{"formula": "fluorinated monoclinic HfO₂(1̄11) surface (18.3 F/nm²)", "case": "surface Hf atom (bonded to 6 F, and to N of the adsorbate; 0.2 Å below the adsorbate-free surface's top heavy atom) beside intact adsorbed HfCp(NMe2)3, surface coverage 0.76 nm⁻²", "xc": "r2SCAN on r2SCAN+rVV10 geometries", "remark": "the surface is metastable, as it has a lower form; a bond of the surface opens; less sure, as electrons probably drifted into a level that the hole pulls down", "atoms-in-molecules (AIM) charge on Hf with the core vacancy present and its charge counted [e]": 2.83}